Calculated properties

r²SCAN gives a (23-1) slab of triclinic Mg8Hg3CdSe12 (magnesium mercury cadmium selenide) [P1] a surface energy γ of 0.43 J/m². r²SCAN predicts that a (11-23) slab of hexagonal CePdSb (cerium palladium antimonide) [P6_3/mmc] (remark: perhaps lowered by a distortion) has a surface energy γ of 0.99 J/m². GGA-PBEsol predicts that a (201) slab of monoclinic Ni5B2 (nickel boride) [C2/c] (without spin polarization) has a surface energy γ of 2.78 J/m². r2SCAN+rVV10 gives a (0001) slab of trigonal Cs2HfF6 (cesium hafnium fluoride) [P-3m1] a surface energy γ of 0.25 J/m². r²SCAN gives the (001) surface of NbAu3 [P4/mmm] a surface energy γ of 1.05 J/m². r²SCAN predicts that orthorhombic Sn4OF6(021) [P2_12_12_1] (remark: perhaps lowered by a distortion) has a surface energy γ of 0.18 J/m². r2SCAN+rVV10 gives monoclinic Sb3O2F5(011) [P2/c] a surface energy γ of 0.28 J/m². r²SCAN predicts that orthorhombic K-Au-Pb compound K3Au5Pb(101) [Imma] has a surface energy γ of 0.38 J/m².